Q: What does r2SCAN give for rhombohedral hafnium(III) nitride (HfN) [R3̄m]?
A: The formation energy is -1.88 eV atom⁻¹.
As measured, HfN (B1, Fm-3m) has a formation enthalpy of -88.2 kcal/mol (298 K).

Task: estimate the r2SCAN result for tetragonal Mg₃Nb₁₅Sn₂ [P4̄m2].
Answer: formation energy 0.07 eV atom⁻¹

Q: What does r2SCAN+rVV10 give for tetragonal AgAu₂BiO [P4/nmm]?
A: The formation energy is -0.28 eV atom⁻¹.

Task: estimate the r2SCAN result for rhombohedral Cu₆Sn [R3̄m].
Answer: formation energy 0.12 eV atom⁻¹

Task: estimate the r2SCAN result for ZrMoGa3 [C2].
Answer: formation energy -0.36 eV atom⁻¹

Task: estimate the r2SCAN result for monoclinic Fe₃Cu₅ [C2/m].
Answer: formation energy 0.02 eV atom⁻¹

Task: estimate the r2SCAN result for VCoB4 [P6/mmm].
Answer: formation energy -0.38 eV atom⁻¹

Task: estimate the r2SCAN+rVV10 result for rhombohedral ZnInSbTe [R3̄m].
Answer: formation energy -0.21 eV atom⁻¹

Q: What does r2SCAN give for monoclinic Y₂IrGe [P2₁/m]?
A: The formation energy is -0.94 eV atom⁻¹.

Task: estimate the r2SCAN result for infinite-layer CaCuO₂.
Answer: formation energy -2.00 eV atom⁻¹

Q: What does r2SCAN give for orthorhombic Nb₄F₇ [Cmmm] (nonmagnetic calculation)?
A: The formation energy is -2.56 eV atom⁻¹.

Task: estimate the r2SCAN result for monoclinic Mg₃IrO₅ [C2/m] (nonmagnetic calculation).
Answer: formation energy -2.19 eV atom⁻¹

Task: estimate the r2SCAN+U result for orthorhombic NiAlO₂ [C222].
Answer: formation energy -2.03 eV atom⁻¹

Task: estimate the HSEsol result for triclinic Cu₁₅O₁₂(AsO₄)₂ [P1̄].
Answer: formation energy -0.83 eV atom⁻¹

Task: estimate the HSE06 result for orthorhombic HgW₆O₁₈ [Pmc2₁].
Answer: formation energy -2.01 eV atom⁻¹

Task: estimate the r2SCAN result for Zn2SiO4 [I-42d].
Answer: formation energy -2.25 eV atom⁻¹
As measured, Zn2SiO4 (R-3) has a formation enthalpy of -2.4328 eV/atom (298 K).